Simulation summary

OH-functionalized amorphous InGaZnO4 (6.9 groups/nm²), reaction OH* + AcOH → OAc* + H2O (surface group's replacement), 1.16 nm² cell by r2SCAN+rVV10 (remark: one patch of a glass that a learned potential made; so low a frequency is only rough) → lower bound on the transition state's imaginary frequency 84 cm-1
Si(100)-2×1 surface with one OH and one H per dimer and all OH groups aligned on one side of the row, reaction O-H* + O-Zr(C5H5)(NMe2)2* → (O)2Zr(C5H5)(NMe2)* + HNMe2 (later ligand exchange; following O-H* + ZrCp(NMe2)3 → O-Zr(C5H5)(NMe2)2* + HNMe2; the grafted Zr is bonded to one O of the surface), 1.18 nm² cell by r2SCAN+rVV10 (remark: so low a frequency is only rough) → lower bound on the transition state's imaginary frequency 54 cm-1
unpassivated clean GaP(110) surface, reaction Mg (adatom) + Ga (top layer) → Mg (top layer) + Ga (adatom) (an adatom's exchange into the top layer), 1.25 nm² cell by r2SCAN+rVV10 → lower bound on the transition state's imaginary frequency 52 cm-1
(10-10) α-quartz SiO2 bearing 7.6 vicinal OH groups per nm², etch step (*O)3Si(OH) + HCl(g) → (*O)2SiCl(OH) + *OH (HCl breaking the Si-O back bond), 1.31 nm² cell by r2SCAN+rVV10 (remark: so low a frequency is only rough) → lower bound on the transition state's imaginary frequency 194 cm-1
Ge(100)-(2×1), with one H on each dimer atom, etch step (*Ge)2(*GeH)Ge• + PF5(g) → (*Ge)2(*GeH)GeF + PF4(g) (the dangling bond taking F from PF5), 1.28 nm² cell by r2SCAN+rVV10 (remark: a state is metallic, and so sensitive to the k-mesh; other bonds change too; so low a frequency is only rough) → lower bound on the transition state's imaginary frequency 119 cm-1